DFT results

Crystal & Symmetry & System & Functional & Remark & Result \\
\hline
Mg2HgCdS4 & I-42m & temperature: 300 & HSE06 & - & highest principal lattice thermal conductivity at 300 K from the Peierls–Boltzmann equation with the HSE06 hybrid functional 5.88 W/m-K; directionally averaged lattice thermal conductivity κL of the isotopically pure crystal at 300 K from the HSE06 phonon BTE 4.98 W/m-K; 4-phonon scattering normalised by total scattering for heat-transporting modes at 300 K (phonon Boltzmann equation, HSE06 hybrid DFT) 21.1 %; mean free path above which phonons carry half of the heat at 300 K (Boltzmann transport, HSE06) 26.0 nm; phonon thermal conductivity along a at 300 K from the BTE with HSE06 force constants 5.88 W/m-K; HSE06 phonon thermal conductivity in the b direction at 300 K from Boltzmann transport theory 5.88 W/m-K \\
AgIn3As2Te2 & P-4m2 & temperature: 300 & HSE06 & k-mesh untested & highest principal lattice thermal conductivity at 300 K from the Peierls–Boltzmann equation with the HSE06 hybrid functional 3.53 W/m-K; directionally averaged lattice thermal conductivity κL of the isotopically pure crystal at 300 K from the HSE06 phonon BTE 2.97 W/m-K; phonon thermal conductivity along a at 300 K from the BTE with HSE06 force constants 3.53 W/m-K; HSE06 phonon thermal conductivity in the b direction at 300 K from Boltzmann transport theory 3.53 W/m-K; HSE06 lattice thermal conductivity κ_lat in the c direction at 300 K from the phonon Boltzmann equation 1.83 W/m-K \\
SnW2O8 & P2/c & - & HSE06 & - & highest principal lattice thermal conductivity at 300 K from the Peierls–Boltzmann equation with the HSE06 hybrid functional 10.68 W/m-K; relative increase in HSE06 κph at T = 300 K with all elements monoisotopic 0.57 % \\
bismuth diselenide (BiSe2) & C2/m & temperature: 300 & HSE06+D3 & - & highest principal lattice thermal conductivity at 300 K from the Peierls–Boltzmann equation with the HSE06 hybrid functional 1.60 W/m-K; directionally averaged lattice thermal conductivity κL of the isotopically pure crystal at 300 K from the HSE06 phonon BTE 1.09 W/m-K; 4-phonon scattering normalised by total scattering for heat-transporting modes at 300 K (phonon Boltzmann equation, HSE06 hybrid DFT) 10.0 %; mean free path above which phonons carry half of the heat at 300 K (Boltzmann transport, HSE06) 17.0 nm; phonon thermal conductivity along a at 300 K from the BTE with HSE06 force constants 1.04 W/m-K; HSE06 phonon thermal conductivity in the b direction at 300 K from Boltzmann transport theory 1.60 W/m-K \\
Al2(CN2)3 & R-3c & - & HSE06 & - & highest principal lattice thermal conductivity at 300 K from the Peierls–Boltzmann equation with the HSE06 hybrid functional 17.02 W/m-K \\
Mg2GeO4 & Pnma & - & HSE06 & - & highest principal lattice thermal conductivity at 300 K from the Peierls–Boltzmann equation with the HSE06 hybrid functional 8.73 W/m-K \\
GaSi3C3N & Pm & - & HSE06 & - & highest principal lattice thermal conductivity at 300 K from the Peierls–Boltzmann equation with the HSE06 hybrid functional 199.63 W/m-K; relative increase in HSE06 κph at T = 300 K with all elements monoisotopic 7.4 % \\
CdZn4Te5 & I-4 & temperature: 300 & HSE06 & - & highest principal lattice thermal conductivity at 300 K from the Peierls–Boltzmann equation with the HSE06 hybrid functional 8.70 W/m-K; directionally averaged lattice thermal conductivity κL of the isotopically pure crystal at 300 K from the HSE06 phonon BTE 8.79 W/m-K; 4-phonon scattering normalised by total scattering for heat-transporting modes at 300 K (phonon Boltzmann equation, HSE06 hybrid DFT) 15.8 %; mean free path above which phonons carry half of the heat at 300 K (Boltzmann transport, HSE06) 205.9 nm; phonon thermal conductivity along a at 300 K from the BTE with HSE06 force constants 8.70 W/m-K; HSE06 phonon thermal conductivity in the b direction at 300 K from Boltzmann transport theory 8.70 W/m-K \\
IrSbTe & P213 & - & HSE06 & - & highest principal lattice thermal conductivity at 300 K from the Peierls–Boltzmann equation with the HSE06 hybrid functional 22.44 W/m-K \\
chalcopyrite cadmium silicon arsenide & I-42d & - & HSE06 & - & highest principal lattice thermal conductivity at 300 K from the Peierls–Boltzmann equation with the HSE06 hybrid functional 8.74 W/m-K \\
lithium aluminum hexahydride (Li3AlH6) & R-3 & temperature: 300 & HSE06 & - & highest principal lattice thermal conductivity at 300 K from the Peierls–Boltzmann equation with the HSE06 hybrid functional 6.16 W/m-K; directionally averaged lattice thermal conductivity κL of the isotopically pure crystal at 300 K from the HSE06 phonon BTE 6.18 W/m-K; 4-phonon scattering normalised by total scattering for heat-transporting modes at 300 K (phonon Boltzmann equation, HSE06 hybrid DFT) 8.0 %; mean free path above which phonons carry half of the heat at 300 K (Boltzmann transport, HSE06) 24.7 nm; phonon thermal conductivity along a at 300 K from the BTE with HSE06 force constants 6.14 W/m-K; HSE06 phonon thermal conductivity in the b direction at 300 K from Boltzmann transport theory 6.14 W/m-K \\
SrCaLaBiO6 & Pc & temperature: 300 & HSE06 & - & highest principal lattice thermal conductivity at 300 K from the Peierls–Boltzmann equation with the HSE06 hybrid functional 2.34 W/m-K; directionally averaged lattice thermal conductivity κL of the isotopically pure crystal at 300 K from the HSE06 phonon BTE 2.27 W/m-K; 4-phonon scattering normalised by total scattering for heat-transporting modes at 300 K (phonon Boltzmann equation, HSE06 hybrid DFT) 16.1 %; mean free path above which phonons carry half of the heat at 300 K (Boltzmann transport, HSE06) 38.9 nm; phonon thermal conductivity along a at 300 K from the BTE with HSE06 force constants 2.34 W/m-K; HSE06 phonon thermal conductivity in the b direction at 300 K from Boltzmann transport theory 2.29 W/m-K \\